Simulation summary

With DFT-PBE, we obtain for CoCuAl₂ (P4/mmm) a formation energy of -0.4 eV/atom. With PET-MAD-S 1.6 (machine-learned potential), we obtain for In₃AlSbN₃ (Pmm2) a formation energy of -0.1 eV/atom. With DFT-PBE, we obtain for Fe₄Co₃Pt (Cmmm) a formation energy of -0.1 eV/atom. Calculations on NaLiSe₂ (P3m1) with DFT-PBEsol yield a formation energy of -0.8 eV/atom. With DFT-PBE, we obtain for Fe₂Co₄AgSi (R3̄m) (remark: doubtful: it includes the strain energy of another functional's geometry) a formation energy of 0.0 eV/atom. With BLYP, we obtain for Ru₃IrO₈ (C2/m) a formation energy of -1.3 eV/atom. With PET-MAD-S 1.6 (machine-learned potential), we obtain for YNbSi₂ (Pmn2₁) a formation energy of -0.7 eV/atom. Experimentally, GaSe (phase not stated) has a formation enthalpy of -38 kcal/mol (298 K). With PBE+D3(BJ), we obtain for GaSe (P63/mmc) a formation energy of -0.3 eV/atom. Calculations on Hf2CoPtSi4 (Pm) with DFT (LDA) yield a formation energy of -0.6 eV/atom. Calculations on Nb₂B (I4/mcm) with PET-OMat-S (machine-learned potential) yield a formation energy of -0.4 eV/atom. With r2SCAN+D3(BJ), we obtain for LaLuSe₃ (C2/m) (remark: doubtful: it includes the strain energy of another functional's geometry) a formation energy of -2.1 eV/atom. Calculations on MgZnO2 (P-4m2) with DFT-PBE yield a formation energy of -2.0 eV/atom.